According to DFT (r2SCAN), a (110) slab of Be2Ge2As3P (C2, No. 5) (half a layer of As termination above Be, from the bulk band edges) has an EA of 3.89 eV.

According to DFT (r2SCAN), a (110) slab of Mg2B24C (P-4n2, No. 118) (B termination above Mg, from the bulk band edges) has an EA of 1.75 eV.

At the r2SCAN+U level, a (100) slab of VLa3O6 (Cmc21, No. 36) (half a layer of O termination above La, half a layer of O and LaVO2, from the bulk band edges) shows an EA of 1.48 eV.

At the hybrid DFT (HSE06) level, a (10-1) slab of Ti4La2O11 (C2/c, No. 15) (O termination above O and La, from the bulk band edges) shows an EA of 3.01 eV.

According to r2SCAN+rVV10, a (103) slab of Sn4SrTe5 (Immm, No. 71) (SnTe termination above SnTe and SrTe, from the bulk band edges) has an EA of 3.52 eV.

According to r2SCAN+rVV10, a (001) slab of BaP2 (P21/c, No. 14) (P termination above Ba and P, from the bulk band edges) has an EA of 3.01 eV.

At the hybrid DFT (HSE06) level, a (101) slab of MnSrSbF (P4/nmm, No. 129) (Sr termination above MnF, from the bulk band edges) shows an EA of 1.66 eV.

At the hybrid DFT (HSE06) level, a (011) slab of ZrCu2F8 (I222, No. 23) (F termination above CuF, from the bulk band edges) shows an EA of 6.26 eV.

At the r2SCAN+U level, a (11-1) slab of BaNiS2O8 (C2/m, No. 12) (half a layer of BaO2 termination above SO, from the bulk band edges) shows an EA of 2.00 eV.

At the hybrid DFT (HSE06) level, the (100) surface of Ba2InAlSe5 (Cmc21) (ending in Ba2InAlSe5 over Ba2InAlSe5, from the bulk band edges) shows an EA of 3.22 eV.

At the hybrid DFT (HSE06) level, a (110) slab of Rb2PtI6 (rubidium hexaiodoplatinate) (Fm-3m, No. 225) (2 I termination above Rb2PtI2, from the bulk band edges) shows an EA of 5.33 eV.

According to r2SCAN+U, a (001) slab of VTaO4 (P21/c, No. 14) (2 O termination above TaV, from the bulk band edges) has an EA of 4.38 eV.

According to r2SCAN+rVV10, a (110) slab of ordered CdTe0.5S0.5 (I-42d, No. 122) (Cd termination above TeS, from the bulk band edges) has an EA of 4.60 eV.

According to DFT (r2SCAN), a (11-20) slab of MgS (magnesium sulphide) (R3m, No. 160) (MgS termination above MgS, from the bulk band edges) has an EA of 2.67 eV.

At the hybrid DFT (HSE06) level, a (001) slab of Ti2Si2O7 (C2/m, No. 12) (O termination above Si, from the bulk band edges) shows an EA of 7.44 eV.

At the hybrid DFT (HSE06) level, a (101) slab of BaGe2 (barium digermanide) (Pnma, No. 62) (Ge termination above BaGe3, from the bulk band edges) shows an EA of 2.90 eV.

According to DFT (r2SCAN), a (10-11) slab of C40 tungsten disilicide (half a layer of Si termination above Si, from the bulk band edges) has an EA of 4.40 eV.

According to r2SCAN+U, a (10-10) slab of CoBaO2 (P3121, No. 152) (half a layer of CoO termination above CoO, from the bulk band edges) has an EA of 2.26 eV.

At the DFT (r2SCAN) level, a (01-15) slab of Ru3Hf2Sb2 (R3m, No. 160) (Ru termination above Hf and Ru, from the bulk band edges) shows an EA of 3.17 eV.

At the hybrid DFT (HSE06) level, a (100) slab of ordered InAs0.25P0.75 (P-43m, No. 215) (half a layer of P termination above 2 In, from the bulk band edges) shows an EA of 4.43 eV.

According to hybrid DFT (HSE06), a (100) slab of TaCrAlO6 (P42nm, No. 102) (3 O termination above AlCrTa, from the bulk band edges) has an EA of 5.78 eV.

At the r2SCAN+rVV10 level, a (11-20) slab of SrAs (P-62m, No. 189) (2 Sr termination above Sr and 6 As, from the bulk band edges) shows an EA of 1.81 eV.

According to DFT (r2SCAN), the (110) surface of CoSbS (P213) (ending in half a plane of S over Co, from the bulk band edges) has an EA of 4.44 eV.

At the hybrid DFT (HSE06) level, a (100) slab of BaSe3 (barium triselenide) (P-421m, No. 113) (Se termination above BaSe, from the bulk band edges) shows an EA of 4.08 eV.

According to hybrid DFT (HSE06), a (10-1) slab of Ru2Ca4O9 (P21/c, No. 14) (half a layer of O termination above Ca2O0.5 (out of Ca3O), O, 3 O, CaRu2, 3 O and O, from the bulk band edges) has an EA of 2.57 eV.

At the DFT (r2SCAN) level, a (100) slab of UCd2O5 (C2/c, No. 15) (O termination above Cd, from the bulk band edges) shows an EA of 4.28 eV.

At the hybrid DFT (HSE06) level, a (010) slab of TiSc2O5 (Cmc21, No. 36) (O termination above O and ScTi, from the bulk band edges) shows an EA of 3.62 eV.

According to r2SCAN+U, a (110) slab of CoBaF5 (P212121, No. 19) (half a layer of F termination above F, F, 2 F and BaCoF2, from the bulk band edges) has an EA of 5.98 eV.

According to DFT (r2SCAN), a (110) slab of ZnCd2O3 (Imm2, No. 44) (half a layer of Cd termination above O, from the bulk band edges) has an EA of 5.01 eV.

According to DFT (r2SCAN), a (210) slab of CaO (calcia) (half a layer of CaO termination above CaO, from the bulk band edges) has an EA of 0.19 eV. As measured, CaO (Fm-3m) has an electron affinity of 0.8 eV (approximate).

According to hybrid DFT (HSE06), the (110) surface of In2Ge2O7 (Fd-3m) (ending in half a plane of O over half a plane of InGe, half a plane of O and InGeO3, from the bulk band edges) has an EA of 4.78 eV.

According to DFT (r2SCAN), a (011) slab of AlAgSeS (I212121, No. 24) (S termination above Al, from the bulk band edges) has an EA of 4.18 eV.